Calculations on AgCuAl in P3m1 with DFT (r2SCAN) (remark: without LO-TO splitting) yield a highest optical phonon frequency at Γ of 292 1/cm.
Calculations on HfAlB4 in Pmmm with DFT-LDA yield a density of states within about 0.4 eV of the Fermi energy of 0.133 states/eV per atom and an E_mix (ref. HfB2 and AlB2, both P6/mmm) of 83.06 meV per atom.
With DFT (PBEsol), we obtain for InAl2P2Sb in I-4m2 an electron band mass of 0.19 m_0.
Calculations on Li2AlZn in Pmma ((2+2) SL) with DFT (PBEsol) yield an atomic volume of 15 Å³ per atom.